| Formula | Symmetry | Case | Theory | Result |
|---|---|---|---|---|
| Ta-Fe-Al compound TaFe<sub>4</sub>Al<sub>3</sub> | P4/mmm, tetragonal | (110) slab, slab thickness = 8.3 Å | r2SCAN | DOS within ~0.2 eV of E<sub>F</sub> 0.595 states/eV per atom; spin polarisation of the electronic states near the Fermi level -12.32 %; largest atomic spin magnetic moment 2.670 Bohr magnetons |
| BaPdP (barium palladium phosphide) | P2<sub>1</sub>3, cubic | neutral C<sub>i</sub>, 24-atom supercell, elemental reference states | r2SCAN | defect formation energy 2.59 eV |